crystal	system	theory	remark	theoretical band gap E<sub>g</sub> (counting any defect levels) [eV]
yttrium- and titanium-doped Pca2_1 Hf<sub>0.5</sub>Zr<sub>0.5</sub>O<sub>2</sub> with the two dopants on 6.25% and 3.12% of the cation sites respectively and 1.56% of the O sites vacant for charge compensation	fully relaxed, single Zr<sub>15</sub>Hf<sub>14</sub>Y<sub>2</sub>TiO<sub>63</sub> SQS	hybrid DFT (HSE06)	not checked against measurements	4.46